DD-PBE0 on HSE06 geometries gives Ga on Zr's site next to N on O's site in monoclinic ZrO2 (P21/c) (charge -1, spin 1/2, on the O site with 3 Zr at a mean 2.09 Å, about C1 symmetry, nucleus: Zr with 6 O at 2.05 to 2.30 Å and 1 N at 2.21 Å, 2.21 Å from the atom with the most spin) (remark: this charge is never the stable one; the isotropic part lacks core polarization) an anisotropic component (A∥ − A_iso)/2 of the ⁹¹Zr hyperfine tensor of 0.56 MHz.